Computed values

the aqueous-phase reaction of HF with SiF3-SiH3 (Si cluster model) that breaks the Si-Si bond (associative pathway, 3 additional explicit waters, etchant concentration 1 mol/L) was studied in LC-ωPBE-D3(BJ)/SMD//B3LYP-D4 (remark: this method missed its lab check; the change with temperature is unreliable; a lower path may exist), where its log10 of the Eyring rate constant per bond (s⁻¹) at 80 °C and 1 M etchant equals -6.3.
Within LC-ωPBE-D3(BJ)/SMD//B3LYP-D4, H3O⁺-assisted Si–N bond scission by HF in water at a corner Si(NH2)-NH unit of the silicon nitride cage cluster Si4(NH)6 with its remaining corners capped by H (3 extra explicit H2O, [preassociated etchant] = 1 M, direct route, no adduct) (remark: this method missed its lab check; the change with temperature is unreliable; ωB97M-V's Si-N barriers are far below those from measured etch rates) is found to have a log10 of the reaction rate per bond in 1/s from the Eyring equation at 80 °C with the preassociated etchant complex at 1 M of 10.4.
Within ωB97M-V/C-PCM//B3LYP-D4, the reaction of the F⁻ anion with the silicon nitride model compound Si(NH2)(OH)2-NHSiH3 to break the Si–N bond under aqueous conditions (associative pathway, 3 additional explicit waters, etchant concentration 1 mol/L) (remark: this method missed its lab check; the change with temperature is unreliable; ωB97M-V's Si-N barriers are far below those from measured etch rates) is found to have a log10 of the Eyring rate constant per bond (s⁻¹) at 80 °C and 1 M etchant of 1.1.
Within PBE0-D3(BJ)/SMD//B3LYP-D4, the aqueous cleavage of the Si-O bond of SiF3-OSi(OH)2F (a cluster model of SiO2) by water (helped by H3PO4) (3 further explicit waters, etchant at 1 mol/L, associative path) (remark: this method missed its lab check; the change with temperature is unreliable; rough, as its top isn't a saddle) is found to have a log10 of the Eyring rate constant per bond (s⁻¹) at 80 °C and 1 M etchant of 5.4 and a log10 of the Eyring rate constant per bond (s⁻¹) at 160 °C and 1 M etchant of 4.6.
the aqueous reaction of OH⁻ with [B(OH)F2-OSiH3]⁻ (a cluster representing borosilicate glass) that breaks the B–O bond (microsolvated by 3 additional H2O, c(etchant) = 1 mol/L, dissociative path) was studied in r2SCAN-D4/SMD//B3LYP-D4 (remark: this method missed its lab check; the change with temperature is unreliable; continuum solvation is poor at so high a charge), where its log10 of the Eyring rate constant per bond (s⁻¹) at 80 °C and 1 M etchant equals -0.7.
Within r2SCAN-D4/SMD//B3LYP-D4, hydrolytic cleavage of the silicon–oxygen bond of the SiO2 model compound Si(OH)2F-OSi(OH)3 facilitated by aqueous H3PO4 (associative pathway, 3 additional explicit waters, etchant concentration 1 mol/L) (remark: this method missed its lab check; the change with temperature is unreliable) is found to have a log10 of the Eyring rate constant per bond (s⁻¹) at 80 °C and 1 M etchant of 4.8 and a log10 of the Eyring rate constant per bond (s⁻¹) at 160 °C and 1 M etchant of 4.0.
Within r2SCAN-D4/SMD//B3LYP-D4, the aqueous cleavage of the Si-O bond of Si(CH2Cl)(OH)2-OSiH3 (a cluster model of a low-k film or a silane's monolayer) by H3PO4 (3 further explicit waters, etchant at 1 mol/L, associative path) (remark: this method missed its lab check; the change with temperature is unreliable) is found to have a log10 of the Eyring rate constant per bond (s⁻¹) at 80 °C and 1 M etchant of 1.1 and a log10 of the Eyring rate constant per bond (s⁻¹) at 160 °C and 1 M etchant of 1.1.
Within ωB97M-V/C-PCM//B3LYP-D4, the aqueous cleavage of the Si-B bond of SiH2(OH)-BH3⁻ (a cluster model of boron-doped silicon) by F⁻ (3 extra explicit H2O, [etchant] = 1 M, direct route, no adduct) (remark: this method missed its lab check; the change with temperature is unreliable; continuum solvation is poor at so high a charge) is found to have a log10 of the Eyring rate constant per bond (s⁻¹) at 80 °C and 1 M etchant of -12.4.
H3PO4-mediated hydrolytic scission of the Si–O bond in aqueous Si(OH)3-OTi(OH)3 (a molecular model of titanium silicate) (associative pathway, 3 additional explicit waters, etchant concentration 1 mol/L) was studied in PBE0-D3(BJ)/SMD//B3LYP-D4 (remark: this method missed its lab check; the change with temperature is unreliable; the metal has fewer neighbors than in many solids, so may react far more easily than its film; the metal may hold too few waters; forms with a further bridge, which can be much lower, were left out), where its log10 of the Eyring rate constant per bond (s⁻¹) at 80 °C and 1 M etchant equals -0.8 and its log10 of the Eyring rate constant per bond (s⁻¹) at 160 °C and 1 M etchant equals -0.7.
Within PBE0-D3(BJ)/SMD//B3LYP-D4, the aqueous oxidation of the Si-Si bond of Si(OH)F-Si on an edge of a ten-atom cage cut from silicon and capped with H, as on a (100) face (a cluster model of silicon) by peracetic acid (explicit solvation by 3 extra waters, 1 molar etchant, oxidation in more than one elementary step) (remark: this method missed its lab check; the change with temperature is unreliable) is found to have a log10 of the Eyring rate constant per bond (s⁻¹) at 80 °C and 1 M etchant of 2.0.
the aqueous cleavage of the Si-Si bond of SiH2(SiH3)-SiH3 (a cluster model of silicon) by water (helped by ethylenediamine) (3 further explicit waters, etchant at 1 mol/L, associative path) was studied in LC-ωPBE-D3(BJ)/SMD//B3LYP-D4 (remark: this method missed its lab check; the change with temperature is unreliable), where its log10 of the Eyring rate constant per bond (s⁻¹) at 80 °C and 1 M etchant equals -0.5.
the wet-etch step in which HF in water breaks the Sn-O bond of the SnO2 cluster model Sn(OH)2F-OSn(OH)3 (3 extra explicit H2O, [etchant] = 1 M, incoming ligand coordinates to the metal first) was studied in ωB97M-V/C-PCM//B3LYP-D4 (remark: this method missed its lab check; the change with temperature is unreliable; rough, as its top isn't a saddle; the metal has fewer neighbors than in many solids, so may react far more easily than its film; the metal may hold too few waters; ωB97M-V's barriers on metals are below measured ones; forms with a further bridge, which can be much lower, were left out), where its log10 of the Eyring rate constant per bond (s⁻¹) at 80 °C and 1 M etchant equals 2.2.
Within LC-ωPBE-D3(BJ)/SMD//B3LYP-D4, the reaction of the silicon oxynitride model cluster Si(OSiH3)3-NHSiH3 with HF in water to break the Si–N bond (associative pathway, 3 additional explicit waters, etchant concentration 1 mol/L) (remark: this method missed its lab check; the change with temperature is unreliable; ωB97M-V's Si-N barriers are far below those from measured etch rates) is found to have a log10 of the Eyring rate constant per bond (s⁻¹) at 80 °C and 1 M etchant of 2.3.
the aqueous-phase reaction of NH3 with Si(SiH3)F2-SiH3 (Si cluster model) that breaks the Si-Si bond (associative pathway, 3 additional explicit waters, etchant concentration 1 mol/L) was studied in ωB97M-V/C-PCM//B3LYP-D4 (remark: this method missed its lab check; the change with temperature is unreliable), where its log10 of the Eyring rate constant per bond (s⁻¹) at 80 °C and 1 M etchant equals -3.5.
Within r2SCAN-D4/SMD//B3LYP-D4, the breaking of the germanium–silicon bond of Ge(OSiH3)(SiH3)2-SiH3, a cluster mimicking SiGe covered by its native oxide, by the OH⁻ ion in water (associative pathway, 3 additional explicit waters, etchant concentration 1 mol/L) (remark: this method missed its lab check; the change with temperature is unreliable; rough, as its top isn't a saddle; ωB97M-V's barriers for Ge and SiGe are far above those from measured etch rates) is found to have a log10 of the Eyring rate constant per bond (s⁻¹) at 80 °C and 1 M etchant of -4.3.
the aqueous cleavage of the Si-Si bond of Si(SiH3)F2-SiH3 (a cluster model of silicon) by acid hydrolysis with H3O⁺ (3 further explicit waters, etchant at 1 mol/L, direct path with no adduct) was studied in r2SCAN-D4/SMD//B3LYP-D4 (remark: this method missed its lab check; the change with temperature is unreliable; probably too high, as the hydronium must stay beside the bond), where its log10 of the Eyring rate constant per bond (s⁻¹) at 80 °C and 1 M etchant equals -10.4 and its log10 of the Eyring rate constant per bond (s⁻¹) at 160 °C and 1 M etchant equals -7.8.
Within r2SCAN-D4/SMD//B3LYP-D4, the reaction in which peracetic acid oxidizes the Si–Ge bond of the SiGe model cluster SiH2(OH)–Ge(SiH3)3 in water (explicit solvation by 3 extra waters, 1 molar etchant, oxidation in more than one elementary step) (remark: this method missed its lab check; the change with temperature is unreliable; ωB97M-V's barriers for Ge and SiGe are far above those from measured etch rates) is found to have a log10 of the Eyring rate constant per bond (s⁻¹) at 80 °C and 1 M etchant of 2.7.
OH⁻-induced splitting of GaCl2(H2O)-NH2 (GaN model cluster) at its Ga–N bond under aqueous conditions (3 extra explicit H2O, [etchant] = 1 M, hydrolysis pathway) was studied in PBE0-D3(BJ)/SMD//B3LYP-D4 (remark: this method missed its lab check; the change with temperature is unreliable; the metal has fewer neighbors than in many solids, so may react far more easily than its film; the metal may hold too few waters; ωB97M-V's barriers on metals are below measured ones), where its log10 of the Eyring rate constant per bond (s⁻¹) at 80 °C and 1 M etchant equals 9.1.
Within DLPNO-CCSD(T)/CBS//B3LYP-D4 plus ωB97M-V/SMD solvation, the aqueous cleavage of the Si-F bond of Si(SiH3)3-F (a cluster model of silicon after a halogen's etch) by HO2⁻ (keeping its O-O bond) (associative pathway, 3 additional explicit waters, etchant concentration 1 mol/L) (remark: this method missed its lab check; the change with temperature is unreliable) is found to have a log10 of the Eyring rate constant per bond (s⁻¹) at 80 °C and 1 M etchant of 5.4.
Within ωB97M-V/C-PCM//B3LYP-D4, the aqueous cleavage of the Si-O bond of Si(OH)2-O in the ring Si(OH)2O(SiH2O)2 (a cluster model of strained SiO2) by H3PO4 (3 further explicit waters, etchant at 1 mol/L, associative path) (remark: this method missed its lab check; the change with temperature is unreliable) is found to have a log10 of the Eyring rate constant per bond (s⁻¹) at 80 °C and 1 M etchant of -1.1 and a log10 of the Eyring rate constant per bond (s⁻¹) at 160 °C and 1 M etchant of -0.6.
aqueous Si–Si hydrolysis of the silicon model cluster Si(SiH3)(OH)2–SiH3 (direct pathway with no adduct intermediate, in pure water, 3 extra water molecules treated explicitly) was studied in DLPNO-CCSD(T)/CBS//B3LYP-D4 plus ωB97M-V/SMD solvation (remark: this method missed its lab check; the change with temperature is unreliable), where its log10 of the pseudo-first-order Eyring rate constant per bond in s⁻¹ at 80 °C in pure water equals -3.4 and its log10 of the pseudo-first-order Eyring rate constant per bond in s⁻¹ at 160 °C in pure water equals -2.0.
the aqueous cleavage of the Si-N bond of Si(NH2)3-N(SiH3)2 (a cluster model of silicon nitride) by NH3 (3 further explicit waters, etchant at 1 mol/L, associative path) was studied in LC-ωPBE-D3(BJ)/SMD//B3LYP-D4 (remark: this method missed its lab check; the change with temperature is unreliable; ωB97M-V's Si-N barriers are far below those from measured etch rates), where its log10 of the Eyring rate constant per bond (s⁻¹) at 80 °C and 1 M etchant equals -6.5.
Within r2SCAN-D4/SMD//B3LYP-D4, the aqueous-phase oxidation of Si(GeH3)(OH)2-GeH3 (a model cluster for SiGe) with H2SO5 at the Si-Ge bond (3 extra explicit H2O, preassociated etchant at 1 mol/L, concerted oxidation) (remark: this method missed its lab check; the change with temperature is unreliable; a structure keeps a stray imaginary mode; ωB97M-V's barriers for Ge and SiGe are far above those from measured etch rates) is found to have a log10 of the reaction rate per bond in 1/s from the Eyring equation at 80 °C with the preassociated etchant complex at 1 M of 4.1 and a log10 of the reaction rate per bond in 1/s from the Eyring equation at 130 °C with the preassociated etchant complex at 1 M of 4.0.
Within ωB97M-V/C-PCM//B3LYP-D4, aqueous hydrolysis of the silicon–nitrogen bond by H2O in silicon nitride modeled as the Si(NH2)F2-N(SiH3)2 cluster (3 additional explicit water molecules, pure water, associative mechanism) (remark: this method missed its lab check; the change with temperature is unreliable; probably overstates the barrier, as another protonated group would leave first; ωB97M-V's Si-N barriers are far below those from measured etch rates) is found to have a log10 of the pseudo-first-order Eyring rate constant per bond in s⁻¹ at 80 °C in pure water of 4.9 and a log10 of the pseudo-first-order Eyring rate constant per bond in s⁻¹ at 160 °C in pure water of 5.0.
the aqueous cleavage of the Si-O bond of Si(OSi(OH)3)F2-OSi(OH)3 (a cluster model of SiO2) by water (3 additional explicit water molecules, pure water, associative mechanism) was studied in r2SCAN-D4/SMD//B3LYP-D4 (remark: this method missed its lab check; the change with temperature is unreliable), where its log10 of the pseudo-first-order Eyring rate constant per bond in s⁻¹ at 80 °C in pure water equals 7.2 and its log10 of the pseudo-first-order Eyring rate constant per bond in s⁻¹ at 160 °C in pure water equals 6.5.
Ge-Ge bond cleavage in Ge(GeH3)(OH)2-GeH3 (a cluster model of germanium) by NH2O⁻ in aqueous solution (associative pathway, 3 additional explicit waters, etchant concentration 1 mol/L) was studied in r2SCAN-D4/SMD//B3LYP-D4 (remark: this method missed its lab check; the change with temperature is unreliable; ωB97M-V's barriers for Ge and SiGe are far above those from measured etch rates), where its log10 of the Eyring rate constant per bond (s⁻¹) at 80 °C and 1 M etchant equals 3.1.
Within ωB97M-V/C-PCM//B3LYP-D4, the aqueous cleavage of the Si-O bond of Si(CH3)3-OSi(OH)3 (a cluster model of a silylated oxide or low-k film) by water (helped by H3PO4) (3 extra explicit H2O, [etchant] = 1 M, direct route, no adduct) (remark: this method missed its lab check; the change with temperature is unreliable) is found to have a log10 of the Eyring rate constant per bond (s⁻¹) at 80 °C and 1 M etchant of -5.2 and a log10 of the Eyring rate constant per bond (s⁻¹) at 160 °C and 1 M etchant of -3.8.
Within r2SCAN-D4/SMD//B3LYP-D4, the aqueous cleavage of the P-O bond of [PH(O)2-OCH2CH3]⁻ by OH⁻ (3 further explicit waters, etchant at 1 mol/L, associative path) (remark: this method missed its lab check; the change with temperature is unreliable; continuum solvation is poor at so high a charge) is found to have a log10 of the Eyring rate constant per bond (s⁻¹) at 80 °C and 1 M etchant of -5.5.
the aqueous cleavage of the Si-O bond of Si(OSiH3)2(SiH3)-OSiH3 (a cluster model of silicon's native oxide) by acid hydrolysis with H3O⁺ (associative pathway, 3 additional explicit waters, etchant concentration 1 mol/L) was studied in r2SCAN-D4/SMD//B3LYP-D4 (remark: this method missed its lab check; the change with temperature is unreliable; probably too high, as the hydronium must stay beside the bond), where its log10 of the Eyring rate constant per bond (s⁻¹) at 80 °C and 1 M etchant equals -3.2 and its log10 of the Eyring rate constant per bond (s⁻¹) at 160 °C and 1 M etchant equals -2.2.
Si–O bond cleavage in Si(OSiH3)(OH)2-OSiH3 (SiO2 cluster model) by OH⁻ and N(CH3)4⁺ in aqueous solution (explicit solvation by 3 extra waters, 1 molar etchant in preassociated form, associative channel) was studied in r2SCAN-D4/SMD//B3LYP-D4 (remark: this method missed its lab check; the change with temperature is unreliable), where its log10 of the reaction rate per bond in 1/s from the Eyring equation at 80 °C with the preassociated etchant complex at 1 M equals 4.0.
Within ωB97M-V/C-PCM//B3LYP-D4, the aqueous cleavage of the Si-O bond of Si(OCH2CH3)3-OCH2CH3 by acid hydrolysis with H3O⁺ (3 further explicit waters, etchant at 1 mol/L, associative path) (remark: this method missed its lab check; the change with temperature is unreliable; probably too high, as the hydronium must stay beside the bond) is found to have a log10 of the Eyring rate constant per bond (s⁻¹) at 80 °C and 1 M etchant of 0.1 and a log10 of the Eyring rate constant per bond (s⁻¹) at 160 °C and 1 M etchant of 0.6.
H2PO4⁻-assisted hydrolysis of the Si–N bond in Si(OH)3-NHSiH3 (a silicon nitride cluster model) in aqueous solution (associative pathway, 3 additional explicit waters, etchant concentration 1 mol/L) was studied in LC-ωPBE-D3(BJ)/SMD//B3LYP-D4 (remark: this method missed its lab check; the change with temperature is unreliable; ωB97M-V's Si-N barriers are far below those from measured etch rates), where its log10 of the Eyring rate constant per bond (s⁻¹) at 80 °C and 1 M etchant equals 3.3 and its log10 of the Eyring rate constant per bond (s⁻¹) at 160 °C and 1 M etchant equals 3.2.